compound & case & theory & remark & result \\
\hline
OH adlayer on the Al-terminated Ni2Al3(10-11) surface & A = 1.21 nm² & r2SCAN+rVV10//rev-vdW-DF2 & not checked against measurements; the surface itself rearranges & mean formation energy per adsorbate (8.3 per nm², against H2O(g) and H2(g)) -1.78 eV; mean formation energy per adsorbate (12.4 per nm², against H2O(g) and H2(g)) -1.74 eV \\
an adlayer of acac on Al/Ru-terminated RuAl(110) & 1.01 nm² cell, acac: acetylacetonate & RPBE//rev-vdW-DF2 & not checked against measurements; the surface itself rearranges & mean formation energy per adsorbate (4.9 per nm², against CH4(g), H2O(g) and H2(g)) 7.44 eV \\
adlayer of acac on Al/Cu-terminated θ-CuAl2(101) & 1.41 nm² cell, acac: acetylacetonate & r2SCAN+rVV10//rev-vdW-DF2 & not checked against measurements & mean formation energy per adsorbate (0.7 per nm², against CH4(g), H2O(g) and H2(g)) 3.88 eV; mean formation energy per adsorbate (1.4 per nm², against CH4(g), H2O(g) and H2(g)) 3.94 eV; mean formation energy per adsorbate (2.1 per nm², against CH4(g), H2O(g) and H2(g)) 4.03 eV; mean formation energy per adsorbate (2.8 per nm², against CH4(g), H2O(g) and H2(g)) 4.16 eV; mean formation energy per adsorbate (3.6 per nm², against CH4(g), H2O(g) and H2(g)) 4.24 eV \\
an adlayer of SiH on Ir(100) & 1.19 nm² cell & rev-vdW-DF2 & - & mean formation energy per adsorbate (0.8 per nm², against SiH4(g) and H2(g)) -2.98 eV; mean formation energy per adsorbate (2.5 per nm², against SiH4(g) and H2(g)) -3.01 eV; mean formation energy per adsorbate (5.0 per nm², against SiH4(g) and H2(g)) -3.05 eV; mean formation energy per adsorbate (7.6 per nm², against SiH4(g) and H2(g)) -2.92 eV; mean formation energy per adsorbate (8.4 per nm², against SiH4(g) and H2(g)) -2.78 eV; mean formation energy per adsorbate (10.1 per nm², against SiH4(g) and H2(g)) -2.54 eV \\
Al(CH3) overlayer on Rh(100) & A = 1.16 nm² & optB88-vdW//rev-vdW-DF2 & not checked against measurements; lies above a mixture of thinner and denser layers in rev-vdW-DF2 & mean formation energy per adsorbate (3.4 per nm², against Al(s), CH4(g) and H2(g)) -1.97 eV; mean formation energy per adsorbate (5.2 per nm², against Al(s), CH4(g) and H2(g)) -2.00 eV \\
an adlayer of CH2CHCH2 on Al-terminated NiAl(100) & 1.0 nm² cell & RPBE//rev-vdW-DF2 & not checked against measurements & mean formation energy per adsorbate (1.0 per nm², against CH4(g) and H2(g)) 2.30 eV; mean formation energy per adsorbate (2.0 per nm², against CH4(g) and H2(g)) 2.40 eV; mean formation energy per adsorbate (3.0 per nm², against CH4(g) and H2(g)) 2.50 eV; mean formation energy per adsorbate (4.0 per nm², against CH4(g) and H2(g)) 2.70 eV; mean formation energy per adsorbate (5.0 per nm², against CH4(g) and H2(g)) 3.13 eV; mean formation energy per adsorbate (6.0 per nm², against CH4(g) and H2(g)) 3.43 eV \\
adsorbed C2H5 layer on ZrAl3(110) (D0₂₃ structure, Al-terminated) & A = 1.47 nm² & r2SCAN+rVV10//rev-vdW-DF2 & not checked against measurements; the surface itself rearranges; may be far too high, as forms that rebuild the surface were set aside & mean formation energy per adsorbate (7.5 per nm², against CH4(g) and H2(g)) 1.45 eV \\
adlayer of CoCp on Co/Si-terminated CoSi2(110) & A = 1.62 nm² & RPBE//rev-vdW-DF2 & not checked against measurements & mean formation energy per adsorbate (0.6 per nm², against Co(s), CH4(g) and H2(g)) 5.42 eV; mean formation energy per adsorbate (1.2 per nm², against Co(s), CH4(g) and H2(g)) 5.44 eV; mean formation energy per adsorbate (1.9 per nm², against Co(s), CH4(g) and H2(g)) 5.48 eV; mean formation energy per adsorbate (2.5 per nm², against Co(s), CH4(g) and H2(g)) 5.50 eV; mean formation energy per adsorbate (3.1 per nm², against Co(s), CH4(g) and H2(g)) 6.14 eV; mean formation energy per adsorbate (3.7 per nm², against Co(s), CH4(g) and H2(g)) 6.49 eV \\